{"compound": "Bi/Au(111) (single adatom, B step, triangular microfacet)", "method": "transition-state theory on r2SCAN+rVV10", "remark": "this method missed its lab check on barriers; the prefactor is assumed, and may be tenfold off", "exchange rate per path for step descent at 25 °C [s⁻¹]": 2.6e+09, "exchange rate per path for step descent at 100 °C [s⁻¹]": 9.6e+09, "exchange rate per path for step descent at 250 °C [s⁻¹]": 4.2e+10}